First-principles data

Q: What does HSE06-D3(BJ)//r²SCAN+rVV10 give for the reaction O-H* + Hf(MeCp)2Me2 → O-Hf(MeCp)2Me* + CH4 (Hf(MeCp)2Me2 = dimethylbis(methylcyclopentadienyl)hafnium) on β-Si3N4(0001) with 6.0 OH and 6.0 NH per nm² (1.50 nm² cell) (remark: not checked against measurements; the slab has a lower form)?
A: The reaction energy from the separated reactants to the adsorbed products is -2.65 eV, the overall reaction energy, separated reactants to separated products is -2.48 eV, the reaction energy between isolated reactants and isolated products, surface annealed is -2.58 eV and the ΔE_des (gaseous product) is 0.17 eV.

Q: What does r²SCAN+rVV10//rev-vdW-DF2 give for the reaction cyclo[CCH2CHCHCHCHCHCH]* → CH2CCHCHCHCHCHCH* on Al-terminated θ-CuAl2(001) (remark: not checked against measurements)?
A: The energy of reaction with all species adsorbed separately is -0.93 eV.

Q: What does RPBE//rev-vdW-DF2 give for the decomposition of chemisorbed or physisorbed NHCH2CH2N to surface-bound NCH2CH2N and H on Al/Ni-terminated NiAl(110) (remark: not checked against measurements)?
A: The energy of reaction with all species adsorbed separately is 0.05 eV.

Task: estimate the RPBE//rev-vdW-DF2 result for Ta(NH3)I5* → Ta(NH3)I4* + I* on the N-terminated ε-TaN(10-11) surface (remark: this method puts whole depositions too far uphill).
Answer: energy of reaction with all species adsorbed separately -2.99 eV

Q: What does HSE06-D3(BJ)//r²SCAN+rVV10 with a ωB97M-V cluster correction give for the etch step (*Ge)(*GeH)(*Si)SiH + H(g) → (*Ge)(*Si)SiH2 + *GeH• (H• breaking the Si-Ge dimer bond, from the Si side) on Si0.5Ge0.5(100)-(2×1), with one H on each dimer atom (at a site where one Si atom starts bonded to H at 1.49, Si at 2.36, Ge at 2.40, Ge at 2.45 Å, 1.22 nm² cell) (remark: not checked against measurements; one random arrangement of the alloy)?
A: The E(product) − E(separated reactants) is -1.53 eV.

Task: estimate the HSE06-D3(BJ)//r²SCAN+rVV10 result for the reaction O-H* + HfCl4 → O-HfCl3* + HCl on Cu2O(100) with a bridging OH density of 5.6 nm⁻², as a model of the native oxide on Cu (simulation cell cross-section 1.43 nm²) (remark: not checked against measurements).
Answer: reaction energy from the separated reactants to the adsorbed products -0.95 eV, overall reaction energy, separated reactants to separated products -0.97 eV and ΔE_des (gaseous product) -0.02 eV

Task: estimate the r²SCAN+rVV10//rev-vdW-DF2 result for scission of surface-bound CNH2 into surface-bound NH2 and a carbon adatom on the Al/Co termination of CoAl(110) (remark: not checked against measurements; the slab's lower magnetic state isn't used).
Answer: energy of reaction with all species adsorbed separately 0.31 eV

Q: What does RPBE//rev-vdW-DF2 give for the reaction of adsorbed N,N'-diisopropylacetamidinate with adsorbed H2O to give adsorbed N,N'-diisopropylacetamidine and adsorbed OH on Cu(111) (HiPr-amd: N,N'-diisopropylacetamidine, iPr-amd: N,N'-diisopropylacetamidinate) (remark: not checked against measurements)?
A: The energy of reaction with all species adsorbed separately is -0.24 eV.